Calculated properties

Within r2SCAN+rVV10, Mg4MnBi2Te2 [P3m1, No. 156] is found to have a net spin moment of 0.0 μB per atom.
Within HSE, Sr2ScO3Cl [C2/m] is found to have a calculated energy gap of 5.4 eV.
Within r2SCAN+rVV10, Mo2Se5 [P1, No. 1] is found to have a formation energy ΔEcp relative to the most competing phases of 14 meV/atom.
Within the relaxation of a second structure type (r2SCAN), NaHgAs [P4/nmm, No. 129] is found to have a DFT band gap in the half-Heusler structure of 0.00 eV.
Within r2SCAN+rVV10, HgCd3Te4 [P-43m] is found to have a heat of formation of -0.4 eV atom⁻¹.
Na2SnOsO6 [P2_1/c, No. 14] was studied in r2SCANh, where its calculated energy gap equals 0.7 eV.
Within r²SCAN, NbMn3Al8 [Pmmm] (no spin) is found to have a heat of formation of -0.1 eV atom⁻¹.
IrCuSi2 [C2/c] was studied in GGA-PBEsol, where its density equals 9.22 g/cm³ and its DOS at EF equals 0.16 per eV per atom.